We ran ωB97M-V//r²SCAN+rVV10 on Si(nPr)Cl3 adsorbed on Si(100)-(2×1), with one H on each dimer atom (coverage 0.85 per nm², intact) (remark: not checked against measurements) and found that its adsorbate binding energy E_b (more negative = stronger binding) is -0.51 eV. When hexamethyldisiloxane adsorbed on α-cristobalite SiO2(101) with 4.9 single silanols per nm² (coverage 0.61 per nm², intact) is calculated with HSE06-D3//r²SCAN+rVV10 (remark: the same calculation in r2SCAN+rVV10 missed its lab check), the adsorbate binding energy E_b (more negative = stronger binding) is -0.94 eV. When atomic F adsorbed on Ru(0001), with a quarter layer of O in hcp hollows (2×2) (coverage 0.99 per nm²) is calculated with vdW-DF2 (remark: not checked against measurements), the adsorbate binding energy E_b (more negative = stronger binding) is -3.96 eV and the E_ads (vs. ½ F2) is -3.05 eV. We ran r²SCAN+rVV10 on CoCp(CO)2 adsorbed on fluorinated monoclinic HfO2(-111), with 18.3 F per nm² (coverage 0.76 per nm², intact) (remark: not checked against measurements; the surface is metastable, as it has a lower form; a bond of the surface opens) and found that its adsorbate binding energy E_b (more negative = stronger binding) is -0.95 eV. When NH3 adsorbed on Rh(111) precovered with 7.0 Cl per nm² (1.01 nm² cell) is calculated with optB88-vdW//rev-vdW-DF2 (remark: the same calculation in rev-vdW-DF2 missed its lab check on clean surfaces), the adsorption energy ΔE_ads (exothermic negative) is -1.20 eV and the change in E_ads with respect to the pristine surface (positive = less strongly bound) is -0.07 eV. We ran r²SCAN+rVV10 on atomic O adsorbed on β-Si3N4(0001) with 6.0 Si-H and 6.0 NH per nm² (coverage 0.67 per nm²) (remark: not checked against measurements; at best metastable, as a reacted form is lower in r2SCAN+rVV10; a bond of the surface opens) and found that its adsorbate binding energy E_b (more negative = stronger binding) is -2.61 eV and its E_ads (vs. ½ O2) is 0.22 eV. When BH2OH adsorbed on Mo(111) is calculated with optB88-vdW//rev-vdW-DF2 (remark: the same calculation in rev-vdW-DF2 missed its lab check), the adsorption energy ΔE_ads (exothermic negative) is -1.76 eV and the formation energy w.r.t. BH3(g) + H2O(g) + H2(g) is -3.21 eV. When GaMe3 adsorbed on amorphous Al2O3 with 7.2 F per nm² (coverage 0.90 per nm², intact) is calculated with HSE06-D3//r²SCAN+rVV10 (remark: not checked against measurements; one small patch, and a learned potential made the glass; the surface is metastable, as it has a lower form; at best metastable, as a reacted form is lower in r2SCAN+rVV10; a bond of the surface opens), the adsorbate binding energy E_b (more negative = stronger binding) is -0.96 eV. When adsorbed HBr on clean In0.5Ga0.5As(110) (coverage 0.69 per nm², intact) is calculated with ωB97M-V//r²SCAN+rVV10 (remark: the same calculation in r2SCAN+rVV10 missed its lab check; the alloy is an ordered stand-in; at best metastable, as a reacted form is lower in r2SCAN+rVV10), the adsorbate binding energy E_b (more negative = stronger binding) is -0.45 eV. When SiI4 on the silicon-terminated (021) surface of C49-phase TiSi2 (lattice parameters a < c < b) is calculated with rev-vdW-DF2 (remark: this method missed its lab check; some starts fell apart, so it may be short-lived), the adsorption energy ΔE_ads (exothermic negative) is -0.64 eV and the formation energy w.r.t. HI(g) + SiH4(g) + H2(g) is -3.31 eV. We ran HSE06-D3//r²SCAN+rVV10 on acetylacetone (enol) adsorbed on bare Ge(100), with buckled dimers (p(2×2)) (coverage 0.78 per nm², intact) (remark: the same calculation in r2SCAN+rVV10 missed its lab check) and found that its adsorbate binding energy E_b (more negative = stronger binding) is -1.27 eV.